Simulation summary

amorphous La2O3 on amorphous HfO2, O atom (bonded to 3 La at 2.25 to 2.35 Å; 3.8 Å from the defect's centre; 6.1 Å into the amorphous La2O3 from the interface) at an O vacancy (charge 0; 3.5 Å into the amorphous La2O3 from the interface) in a stack / HSE06 ΔSCF (remark: atoms' shifts narrowly missed their lab check; one small model of the interface; includes a wider rearrangement of the stack; atoms move off their sites; the atoms were relaxed in a higher electronic state) / core-level O 1s binding-energy shift (relative to the mean line inside the amorphous La2O3 without the defect) -0.14 eV
vacancy–hydrogen complex with two H in one V_O in low-density amorphous InGaZnO4 (4.75 g/cm³), mean over sites / DD-PBE0 (remark: a learned potential made the glass; not checked against measurements) / reaction energy per H of filling the vacancy from H2 gas (negative if favourable) (charge 0 when empty and 0 when filled, Fermi level at the conduction band minimum) 0.05 eV
pristine Ir(111) slab, band of the skeletal bend at N bonded to two C and two Ir (mixed with the rock of CH3 bonded to N; the higher in wavenumber of 2 such; one mode per cell) at the reacting site after the step SiMe3* → SiMe2* + Me* (earlier: SiMe3(NMe2) dissociates at its bond to NMe2), 1.0 nm² cell / rev-vdW-DF2 (remark: such values missed their lab check in r2SCAN+rVV10; the product may have lower forms) / harmonic wavenumber 520 cm-1
CoSi2 (Fm-3m), Sb migration by the vacancy mechanism, on Si's site, paired with a vacancy of Si, rich limits set by the pure elements or spontaneous vacancies, ignoring other compounds / optB86b-vdW on r2SCAN geometries (remark: the same calculation in r2SCAN missed its lab check; an upper bound; diffusion in real samples may be far faster) / activation energy of diffusion with equilibrium vacancies (Co-rich) 2.78 eV / activation energy of diffusion with equilibrium vacancies (Si-rich) 3.45 eV
Ga1 N1, Ca_Ga, charge +1, spin 1, about Cs symmetry, nucleus: Ga with 4 N at 1.92 to 1.96 Å, 1.96 Å from the atom with the most spin, mean of 4 alike / HSE06 / quadrupole coupling eQVzz/h of ⁶⁹Ga 21.8 MHz / field-gradient asymmetry η 0.30 / net spin on the atom (in its Voronoi cell) -0.008 electrons / net s spin on the atom (in its PAW sphere) -0.006 electrons / net p spin on the atom (in its PAW sphere) -0.011 electrons / net d spin on the atom (in its PAW sphere) 0.009 electrons
layered hexagonal AlN alloyed with B and Gd (4.17% and 4.17% of the cation sublattice, respectively), flat layers imposed, stress-free, one quasi-random Al44B2Gd2N48 cell / r2SCAN+rVV10 / mean Bader charge of Al 2.52 e / mean Bader charge of B 2.21 e / mean Bader charge of Gd 1.84 e / mean Bader charge of N -2.48 e
Al3 Ru2 (No. 139), freestanding (110) thin film (t = 0.65 nm), 3 atomic layers, 300 K, current along [1-10] / r2SCAN (remark: not checked against measurements) / ballistic conductance per width (Fermi level shifted by -0.2 eV) 5.50 G₀/nm / ballistic conductance per width (Fermi level shifted by -0.1 eV) 5.94 G₀/nm / ballistic conductance per width (Fermi level shifted by +0.1 eV) 4.97 G₀/nm / ballistic conductance per width (Fermi level shifted by +0.2 eV) 4.94 G₀/nm
Si–O bond hydrolysis of Si(SiH3)3–OH (Si cluster model) in water, 3 further explicit waters, in pure water, an alternative to the lowest path found, associative path / ωB97M-V/SMD//B3LYP-D4 (remark: this method missed its lab check) / Gibbs energy barrier at 25 °C (largest rise from the reactants or any minimum reached first) 103.1 kJ/mol